DFT results

Calculations on the strontium yttrium nickel oxide SrYNiO4 (I4mm) with r2SCAN+U yield a small-sphere absorption in water over the 400–700 nm range of 7.9 μm²/μm³ and a small-sphere absorption in water over the 700–1350 nm range of 16 μm²/μm³.
Calculations on the strontium aluminum tin silicide Sr3Al2SnSi (Imm2) with DFT-r2SCAN yield a small-sphere absorption in water over the 400–700 nm range of 12 μm²/μm³ and a small-sphere absorption in water over the 700–1350 nm range of 4.0 μm²/μm³.
With DFT-r2SCAN, we obtain for the Ba-Pd-Pt-Al compound Ba2PdPt3Al4 (P-4m2) a small-sphere absorption in water over the 400–700 nm range of 31 μm²/μm³ and a small-sphere absorption in water over the 700–1350 nm range of 5.0 μm²/μm³.
Calculations on Sc2Pt3Ge2 (Pbam) with DFT-r2SCAN yield a small-sphere absorption in water over the 400–700 nm range of 11 μm²/μm³ and a small-sphere absorption in water over the 700–1350 nm range of 3.2 μm²/μm³.
Calculations on SrMg3Ag2 (C2/m) with DFT-r2SCAN yield a small-sphere absorption in water over the 400–700 nm range of 25 μm²/μm³ and a small-sphere absorption in water over the 700–1350 nm range of 2.2 μm²/μm³.
With DFT-r2SCAN, we obtain for the Ti-Ta-W compound TiTa3W4 (Immm) a small-sphere absorption in water over the 400–700 nm range of 12 μm²/μm³ and a small-sphere absorption in water over the 700–1350 nm range of 5.3 μm²/μm³.
With DFT-r2SCAN, we obtain for Hf6NiRh5 (Immm) a small-sphere absorption in water over the 400–700 nm range of 20 μm²/μm³ and a small-sphere absorption in water over the 700–1350 nm range of 6.2 μm²/μm³.
Calculations on the lanthanum rhodium germanide LaRhGe2 (Cmcm) with DFT-r2SCAN yield a small-sphere absorption in water over the 400–700 nm range of 19 μm²/μm³ and a small-sphere absorption in water over the 700–1350 nm range of 7.6 μm²/μm³.
With DFT-r2SCAN, we obtain for SnGaRhNiLa (P4/nmm) a small-sphere absorption in water over the 400–700 nm range of 20 μm²/μm³ and a small-sphere absorption in water over the 700–1350 nm range of 6.5 μm²/μm³.
Calculations on the holmium iron germanide HoFe2Ge2 (I4/mmm) with DFT-r2SCAN yield a small-sphere absorption in water over the 400–700 nm range of 18 μm²/μm³ and a small-sphere absorption in water over the 700–1350 nm range of 5.7 μm²/μm³.
Calculations on the strontium nickel copper silicide SrNiCuSi (P-6m2) with DFT-r2SCAN yield a small-sphere absorption in water over the 400–700 nm range of 33 μm²/μm³ and a small-sphere absorption in water over the 700–1350 nm range of 5.4 μm²/μm³.
Calculations on the lanthanum platinum germanide La2Pt8Ge (Amm2) with DFT-r2SCAN yield a small-sphere absorption in water over the 400–700 nm range of 15 μm²/μm³ and a small-sphere absorption in water over the 700–1350 nm range of 3.9 μm²/μm³.
Calculations on the Ba-Ir-Al compound BaIrAl3 (Imma) with DFT-r2SCAN yield a small-sphere absorption in water over the 400–700 nm range of 12 μm²/μm³ and a small-sphere absorption in water over the 700–1350 nm range of 4.1 μm²/μm³.
With DFT-r2SCAN, we obtain for the Ag-Au compound Ag4Au3 (Immm) a small-sphere absorption in water over the 400–700 nm range of 40 μm²/μm³ and a small-sphere absorption in water over the 700–1350 nm range of 0.83 μm²/μm³.
With r2SCAN+rVV10, we obtain for the Ba-Sr-Pd-Ga compound BaSrPdGa (R3m) a small-sphere absorption in water over the 400–700 nm range of 46 μm²/μm³ and a small-sphere absorption in water over the 700–1350 nm range of 7.2 μm²/μm³.
With DFT-r2SCAN, we obtain for Ti3ZnN (P63/mmc) a small-sphere absorption in water over the 400–700 nm range of 14 μm²/μm³ and a small-sphere absorption in water over the 700–1350 nm range of 4.1 μm²/μm³.
Calculations on the cesium lithium gold antimonide CsLiAuSb (R3m) with r2SCAN+rVV10 yield a small-sphere absorption in water over the 400–700 nm range of 11 μm²/μm³ and a small-sphere absorption in water over the 700–1350 nm range of 3.1 μm²/μm³.
With DFT-r2SCAN, we obtain for the lanthanum iridium palladium silicide La3Ir2Pd2Si4 (Immm) a small-sphere absorption in water over the 400–700 nm range of 16 μm²/μm³ and a small-sphere absorption in water over the 700–1350 nm range of 6.6 μm²/μm³.
Calculations on the magnesium rhodium boride Mg3Rh4B2 (P2/m) with DFT-r2SCAN yield a small-sphere absorption in water over the 400–700 nm range of 19 μm²/μm³ and a small-sphere absorption in water over the 700–1350 nm range of 6.2 μm²/μm³.
With DFT-r2SCAN, we obtain for the Pt-In-Bi compound Pt8In2Bi (P4/mmm) a small-sphere absorption in water over the 400–700 nm range of 13 μm²/μm³ and a small-sphere absorption in water over the 700–1350 nm range of 2.7 μm²/μm³.
With DFT-r2SCAN, we obtain for the strontium gold silicide SrAuSi (P213) a small-sphere absorption in water over the 400–700 nm range of 17 μm²/μm³ and a small-sphere absorption in water over the 700–1350 nm range of 6.7 μm²/μm³.
With DFT-r2SCAN, we obtain for Ti5Au2C3 (R-3m) a small-sphere absorption in water over the 400–700 nm range of 15 μm²/μm³ and a small-sphere absorption in water over the 700–1350 nm range of 5.4 μm²/μm³.
With DFT-r2SCAN, we obtain for the Hf-Co-Ni-Zn compound HfCoNiZn (F-43m) a small-sphere absorption in water over the 400–700 nm range of 17 μm²/μm³ and a small-sphere absorption in water over the 700–1350 nm range of 5.5 μm²/μm³.
With DFT-r2SCAN, we obtain for the barium indium germanide Ba2In3Ge (Cm) a small-sphere absorption in water over the 400–700 nm range of 12 μm²/μm³ and a small-sphere absorption in water over the 700–1350 nm range of 5.0 μm²/μm³.